single Cu adatom on clean InAs(110)
functional: r2SCAN+rVV10
distance to the nearest As atom (at the easiest hop's saddle): 2.50 Å
height above the clean surface's outermost atom (at the easiest hop's saddle): -0.46 Å
Bader charge (at the easiest hop's saddle): 0.07 e
magnitude of its Hirshfeld spin moment (at the easiest hop's saddle): 0.18 μB